{"formula": "HfAu2Zn", "sg": "Fm-3m", "xc": "r2SCAN meta-GGA", "K_0 [GPa]": 154}
{"formula": "NbWB2", "sg": "Amm2", "xc": "r2SCAN meta-GGA", "K_0 [GPa]": 315}
{"formula": "LaIrAsO", "sg": "P4/nmm, No. 129", "xc": "r2SCAN meta-GGA", "K_0 [GPa]": 112}
{"formula": "ScNbIr2Sb2", "sg": "Pmn2_1, No. 31", "xc": "r2SCAN meta-GGA", "K_0 [GPa]": 160}
{"formula": "Sr2Ir3CuGa4", "sg": "P-4m2, No. 115", "xc": "r2SCAN meta-GGA", "K_0 [GPa]": 111}
{"formula": "Sc4GaAsSe2", "sg": "P2/m, No. 10", "xc": "r2SCAN meta-GGA", "K_0 [GPa]": 81}
{"formula": "C11H12N4", "sg": "P-1", "xc": "r2SCAN+rVV10", "K_0 [GPa]": 12}
{"formula": "V2OF5", "sg": "P1", "xc": "r2SCAN+U", "K_0 [GPa]": 28}
{"formula": "Na2CdBr4", "sg": "Cmmm, No. 65", "xc": "r2SCAN+rVV10", "K_0 [GPa]": 18}
{"formula": "AgZn2AlTe4", "sg": "I-42m", "xc": "r2SCAN+rVV10", "K_0 [GPa]": 51}
{"formula": "HfCuSiAs", "sg": "P4/nmm, No. 129", "xc": "r2SCAN meta-GGA", "K_0 [GPa]": 136}
{"formula": "Li2Nb4O11", "sg": "C2/c, No. 15", "xc": "r2SCAN meta-GGA", "K_0 [GPa]": 148}
{"formula": "La3Ag3Al8", "sg": "Immm, No. 71", "xc": "r2SCAN meta-GGA", "K_0 [GPa]": 78}
{"formula": "SrAg2GeSe2S2", "sg": "C2", "xc": "r2SCAN meta-GGA", "K_0 [GPa]": 42}
{"formula": "Ag3Sn", "sg": "P-6m2, No. 187", "xc": "r2SCAN meta-GGA", "K_0 [GPa]": 79}
{"formula": "MgMnVS4", "sg": "Imm2", "xc": "r2SCAN meta-GGA", "K_0 [GPa]": 79}
{"formula": "Ba2CaBi2", "sg": "Cmc2_1, No. 36", "xc": "r2SCAN+rVV10", "K_0 [GPa]": 26}
{"formula": "Cu2InBSe4", "sg": "I-4, No. 82", "xc": "r2SCAN meta-GGA", "K_0 [GPa]": 75}
{"formula": "InTa7O19", "sg": "P-6c2, No. 188", "xc": "r2SCAN meta-GGA", "K_0 [GPa]": 206}
{"formula": "Ru(SO4)2", "sg": "C2/m, No. 12", "xc": "r2SCAN+rVV10", "K_0 [GPa]": 25}
{"formula": "ZrMn2Si2", "sg": "I4/mmm, No. 139", "xc": "r2SCAN meta-GGA", "K_0 [GPa]": 156}
{"formula": "La2Ni16In", "sg": "R3m, No. 160", "xc": "r2SCAN meta-GGA", "K_0 [GPa]": 152}
{"formula": "YNiAl5", "sg": "P4/mmm, No. 123", "xc": "r2SCAN meta-GGA", "K_0 [GPa]": 97}
{"formula": "Ta2Ru5B2P", "sg": "P4/mbm, No. 127", "xc": "r2SCAN meta-GGA", "K_0 [GPa]": 307}